Computed values

r²SCAN run on Si at the Σ5 (210)[001] symmetric tilt grain boundary in fcc Al, substituting for Al, 5.61 solute atoms per nm² (remark: the solute changed the boundary's structure) finished: shortest Si-Al contact = 2.47 Å, change in grain boundary normal expansion with respect to the clean boundary = -0.37 Å